Computed values

Within rev-vdW-DF2, the reaction ZrCp2Cl2* → ZrCp2Cl* + Cl* on Al-terminated D023-ZrAl3(110) (remark: the barrier may be too low, as DFT didn't follow the whole path) is found to have a breaking Zr-Cl bond distance at the TS of 3.39 Å, a magnitude of the TS imaginary frequency with the slab atoms held fixed of 69 1/cm, a net adsorbate charge at the transition state from Bader analysis of -0.75 e and a change in forward activation energy on including zero-point energy of 0.00 eV.